Formula & Symmetry & Case & Theory & Average nearest-neighbor outward relaxation at the defect site [Å] & Maximum host-atom displacement [Å] \\
\hline
SrAu$_4$As$_2$ & P4$_2$/mnm & neutral vacancy on the As sublattice, periodic cell with 28 atoms & r2SCAN & -0.145 & 0.390 \\
MgYAg6 & C2/m & neutral Ag vacancy (next to 8 Ag, 3 Mg and 1 Y), 32-atom cell & r2SCAN & -0.020 & 0.232 \\